compound; space group; theory; mean atoms-in-molecules (AIM) basin volume for Ba [Å3]; mean atoms-in-molecules (AIM) basin volume for Zn [Å3]; mean atoms-in-molecules (AIM) basin volume for O [Å3]; mean atoms-in-molecules (AIM) basin volume for Te [Å3]
hexagonal BaZnOTe; P6₃mc, #186; r²SCAN+rVV10; 27.2; 14.7; 17.1; 42.4